Computed values

Compound & Space group & Case & Functional & Remark & Result \\
\hline
Ni2Ge & P63/mmc & (0001) surface & DFT-r2SCAN & on (0001), next to Ni & r2SCAN E$_{act}$ for H$_2$S_ads dissociation 0.44 eV; DFT-r2SCAN energy of side-by-side H$_2$S dissociation products -1.50 eV; E$_{TS}$ for H$_2$S dissociation in r2SCAN -0.64 eV \\
Mn$_3$Pd$_6$Pb & P4/mmm & (001) face & DFT-r2SCAN & on the Pd side of (001), next to Pd & r2SCAN E$_{act}$ for H$_2$S_ads dissociation 0.13 eV; E$_{TS}$ for H$_2$S dissociation in r2SCAN -0.41 eV \\